Computed values

Formula	Symmetry	System	Method	Remark	Voronoi spin population of the atom [electrons]
monoclinic hafnia	P21/c	substitutional Ni impurity at the Hf site (Ni_Hf), charge 0, spin 1, about C1 symmetry, nucleus: Ni with 6 O at 1.86 to 2.18 Å, part of the defect and with the most spin	r²SCAN on HSE06 geometries	the ground state is unsure	0.973
diamond cubic Si	Fd-3m	interstitial N, charge 0, spin 1/2, about Cs symmetry, nucleus: Si with 1 N at 1.77 Å and 3 Si at 2.33 to 2.46 Å, 3.01 Å from the atom with the most spin	PBEsol on HSE06 geometries	-	0.016
alpha-quartz silica	-	substitutional Hf impurity at the Si site adjacent to interstitial H (Hf_Si–H_i), charge 0, spin 1/2, about C1 symmetry, nucleus: Si with 4 O at 1.60 to 1.62 Å, 3.7 Å from the atom with the most spin	DD-PBE0 on HSE06 geometries	this charge is never the stable one	0.003
sinoite (disilicon dinitride oxide)	-	O on the N site adjacent to the N vacancy (O_N–V_N), charge -1, spin 1/2, about C1 symmetry, nucleus: Si with 1 O at 1.63 Å and 3 N at 1.71 to 1.73 Å, 5.26 Å from the atom with the most spin	r²SCAN on HSE06 geometries	-	0.013